When neutral antisite lithium on the sodium sublattice in Na2LiSbO4 (P-6m2, #187) (-1% biaxial strain in the (0001) plane of the ordered structure, 32-atom supercell, referenced to the pure elements) is calculated with GGA-PBE (remark: doubtful: it includes the strain energy of another functional's geometry), the ΔEf is -0.3 eV.
We ran PET-OMat-S (machine-learned potential) on a neutral niobium vacancy defect in Nb2C (niobium hemicarbide) (P-3m1, #164) (27-atom simulation cell, C-rich chemical potentials) and found that its ΔEf is 3.4 eV.
When a neutral mercury vacancy defect in Hg2SiO4 (Fddd, #70) (relative to the pure elements, supercell of 28 atoms) is calculated with DFT-LDA (remark: doubtful: it includes the strain energy of another functional's geometry), the ΔEf is 4.0 eV.
We ran GGA-PBE on a neutral zinc vacancy defect (site 2 of 2) in HgZn2S3 (P63mc, #186) (relative to the pure elements, supercell of 36 atoms) and found that its ΔEf is 3.7 eV.
When a neutral Br vacancy in a sheet of Ca2CuO2Br2 (28-atom cell, from the pure elements) is calculated with GGA-PBE (remark: doubtful: it includes the strain energy of another functional's geometry), the ΔEf is 2.3 eV.
We ran r²SCAN on a neutral Al vacancy in B2 AlRh (Pm-3m) (32-atom cell, Rh-rich) and found that its ΔEf is 0.1 eV.
We ran MACE-MPA-0 (machine-learned potential) on a neutral boron vacancy defect in zircon-type BNbO4 (relative to the pure elements, supercell of 36 atoms) and found that its ΔEf is 8.5 eV.
When a neutral titanium vacancy defect (site 1 of 3) in ordered Hf0.5Ti0.5N (C2, #5) (relative to the pure elements, supercell of 36 atoms) is calculated with GGA-PBE (remark: doubtful: it includes the strain energy of another functional's geometry), the ΔEf is 2.4 eV.